1. Ce$_{2}$FeIr$_{3}$ [R-3m], neutral Fe monovacancy, under iron-rich conditions: r2SCAN formation energy E$_{f}$ 1.74 eV
2. GaAlN$_{2}$ [P3m1], neutral Al monovacancy, under aluminum-rich conditions: r2SCAN+rVV10 formation energy E$_{f}$ 9.54 eV